Task: estimate the DFT (PBEsol) result for tetragonal Pd₅Ni₂ in I4/mmm, tetragonal.
Answer: net moment 0.4 μB/atom

Task: estimate the BLYP result for HfIrCoAl in I-4m2.
Answer: net moment 0.2 μB/atom

Q: What does DFT (r2SCAN) give for ZrNbMn2 in P4/mmm?
A: The net moment is 0.1 μB/atom.

Task: estimate the WC result for Heusler ErPd₂Sn.
Answer: net moment 0.6 μB/atom

Q: What does vdW-DF-C09 give for the (110) surface of Fe2CoPd3 in P4/mmm (5.6 Å film)?
A: The net moment is 1.6 μB/atom.

Task: estimate the MS2 result for monoclinic MoVPt₂Se₈ in P2, monoclinic (remark: doubtful).
Answer: net moment 0.1 μB/atom

Q: What does DFT (PBEsol) give for the (112̄0) face of hexagonal IrCo₃ in P6̄m2, hexagonal (6.4 Å thick layer)?
A: The net moment is 1.4 μB/atom.

Q: What does DFT (PBEsol) give for a (112̄0)-oriented film of Ti₂SnN (thickness t ≈ 8 Å (ordered-cell indices), Ge substitution at the outermost Sn sites)?
A: The net moment is 0.0 μB/atom.